Calculated properties

## beta-Si3N4, Nb_Si, 4.17% Nb
DFT-r2SCAN results
unit-cell edge length a: 7.622 Å
cell length c: 2.934 Å
average distance from the impurity site to the 4 nearest atoms: 1.977 Å
volume change per atom: 1.816 %

## calcite-type FeBO3, Sn_Fe, 1 in 8
DFT-r2SCAN results
unit-cell edge length a: 4.652 Å
cell length c: 14.61 Å
average distance from the impurity site to the 6 nearest atoms: 2.061 Å
volume change per atom: 2.319 %

## In5AlN2As4 (space group P3m1, no. 156), Si_As (site 1 of 4), 1 in 12
DFT-r2SCAN results
unit-cell edge length a: 3.978 Å
cell length c: 19.88 Å
average distance from the impurity site to the 4 nearest atoms: 2.523 Å
volume change per atom: -0.573 %

## BeP2 (space group C2/c, no. 15), Cl_P (site 1 of 5), 1 in 48
DFT-r2SCAN results
unit-cell edge length a: 10.06 Å
unit-cell edge length b: 10.12 Å
cell length c: 7.907 Å
average distance from the impurity site to the 4 nearest atoms: 2.483 Å
volume change per atom: 0.931 %

## Ag12SnSb3 (space group Fmm2, no. 42)
DFT-r2SCAN results
remark: doubtful: the k-mesh, or the interpolation on it, may be too coarse
unit-cell edge length a: 9.648 Å
unit-cell edge length b: 12.13 Å
cell length c: 10.55 Å

## Zr2Pt2GaSb (space group Fdd2, no. 43), Pb_Sb, 1 in 4
DFT-r2SCAN results
unit-cell edge length a: 8.932 Å
unit-cell edge length b: 8.899 Å
cell length c: 12.61 Å
average distance from the impurity site to the 4 nearest atoms: 2.803 Å
volume change per atom: 0.708 %

## Ta4NbCN4 (space group P3m1, no. 156), Sb_Nb, 1 in 4
DFT-r2SCAN results
unit-cell edge length a: 2.966 Å
cell length c: 14.52 Å
average distance from the impurity site to the 6 nearest atoms: 2.424 Å
volume change per atom: 1.379 %

## Zn2SSe (space group Pmm2, no. 25)
DFT-r2SCAN results
unit-cell edge length a: 3.906 Å
unit-cell edge length b: 3.908 Å
cell length c: 16.57 Å